DFT results

Q: What does DFT-r2SCAN give for Fe$_{2}$HfN$_{3}$ [P$\bar{3}$m1, #164]?
A: The heat of formation is -0.68 eV/atom.

Q: What does DFT-r2SCAN give for Co$_{2}$Ge [Pnma, #62]?
A: The heat of formation is 0.01 eV/atom.

Q: What does DFT-HSE06 give for Fe3(PO4)2 [P21/c]?
A: The heat of formation is -2.12 eV/atom.

Task: estimate the DFT-r2SCAN result for NaLiGeO3 [C2].
Answer: heat of formation -2.00 eV/atom